TlLa₃O₆ in Ia3̄; HSE; computed least direct gap: 2.52 eV; computed band gap with spin-orbit coupling: 2.33 eV
calcite-type GaBO₃ in R3̄c; HSE; computed least direct gap: 6.24 eV; computed band gap with spin-orbit coupling: 6.24 eV; density: 4.978 g/cm³; energy above competing phases: -8 meV/atom
Te2O5 in P21; r2SCAN0; computed least direct gap: 4.68 eV; computed band gap with spin-orbit coupling: 4.48 eV; density: 5.70 g/cm³; energy above competing phases: -7 meV/atom; vs experimental value: density = 5.69 g/cm³
Cd₃Te₂Se in Cc; HSE; computed least direct gap: 1.40 eV; density: 5.61 g/cm³; energy above competing phases: 9 meV/atom